Computed values

When 193Ir Mössbauer spectroscopy of NaIrCdH6 [F-43m, no. 216] is calculated with r2SCAN, the Ir isomer shift relative to Ir metal is 0.38 mm/s and the iridium quadrupole splitting Δ is 0.00 mm/s.

When K3LiMn2Br9 [P-3m1] is calculated with r2SCAN+U+rVV10, the μ_Mn is 4.29 Bohr magnetons.